At the r²SCAN+D3(BJ) level, Zn6SSe5 (No. 146) shows an effective mass of electrons of 0.14 m0. At the PBE level, a 2D slab of BiSbS3 shows an effective mass of electrons of 0.15 m0. According to PBE, Ba2PbSn3O9 (No. 123) (+3% strain along [100], no Poisson relaxation) has an effective mass of electrons of 0.16 m0. At the GLLB-SC level, ScAlSi2O7 (C2) (+0.75% biaxial strain in the (100) plane) shows an effective mass of electrons of 0.71 m0. At the PBE level, a 2D slab of germanium monosulfide (GeS) (-2.4% in-plane biaxial strain) shows an effective mass of electrons of 0.27 m0. At the PBE level, scandium tantalate (ScTaO4) (No. 36) (P = 5 GPa) (remark: doubtful) shows an effective mass of electrons of 2.11 m0. According to PBE, magnesium aluminum oxide (MgAl2O4) (No. 160) (-0.5% (0001) biaxial strain) has an effective mass of electrons of 0.37 m0. At the r²SCAN+D4 level, matlockite-type BaFCl (P = 1.5 GPa) shows an effective mass of electrons of 0.54 m0.